| Compound | Space group | Theory | Result |
|---|---|---|---|
| C13H9ClF5N | Pc, #7 | r²SCAN+rVV10 | H–N nearest-neighbor distance 1.05 angstrom; C–H nearest-neighbor distance 1.08 angstrom; C–F nearest-neighbor distance 1.33 angstrom; shortest C–C distance 1.38 angstrom; H–Cl nearest-neighbor distance 2.01 angstrom |
| K2HgPu3O12 | C2/m | r²SCAN | Pu–O nearest-neighbor distance 1.76 angstrom; Hg–O nearest-neighbor distance 2.26 angstrom; K–O nearest-neighbor distance 2.63 angstrom |
| Bi6MgO7(PO4)2 | C2 | r²SCAN | P–O nearest-neighbor distance 1.52 angstrom; Mg–O nearest-neighbor distance 1.95 angstrom; Bi–O nearest-neighbor distance 2.09 angstrom |
| Y2Au3Ga6 | P-62m | r²SCAN | Au–Ga nearest-neighbor distance 2.49 angstrom; Y–Au nearest-neighbor distance 3.21 angstrom |
| Ca4Ag3Ga | Pmm2, #25 | r²SCAN | Ag–Ga nearest-neighbor distance 2.79 angstrom; shortest Ag–Ag distance 2.85 angstrom; Ca–Ag nearest-neighbor distance 3.08 angstrom; Ca–Ga nearest-neighbor distance 3.12 angstrom |
| Pt6SnBi | P4/mmm, #123 | r²SCAN | shortest Pt–Pt distance 2.82 angstrom; Pt–Sn nearest-neighbor distance 2.82 angstrom; Pt–Bi nearest-neighbor distance 2.90 angstrom |
| Hf2RuGa2 | P4/mbm, #127 | r²SCAN | shortest Ga–Ga distance 2.47 angstrom; Ru–Ga nearest-neighbor distance 2.62 angstrom; Hf–Ga nearest-neighbor distance 2.65 angstrom |
| ZrAg3In | Cmcm | r²SCAN | shortest Ag–Ag distance 2.83 angstrom; Ag–In nearest-neighbor distance 2.93 angstrom; Zr–Ag nearest-neighbor distance 2.93 angstrom |